bare a-HfO2, recoil ejection of O from the surface, one trajectory with 11.13 eV imparted along the outward normal to O lying 1.21 Å below the uppermost atom and held to the surface by 3 O-Hf bonds, 1.19 nm² surface cell at 0 K
functional: r2SCAN molecular dynamics
remark: a learned potential made the glass
force on O at 4.74 fs (positive back toward the surface): 4.74 eV/Å
force on O at 10.08 fs (positive back toward the surface): 6.00 eV/Å
force on O at 15.48 fs (positive back toward the surface): 5.30 eV/Å
force on O at 23.62 fs (positive back toward the surface): 2.59 eV/Å
force on O at 34.92 fs (positive back toward the surface): 1.27 eV/Å
force on O at 45.81 fs (positive back toward the surface): 0.92 eV/Å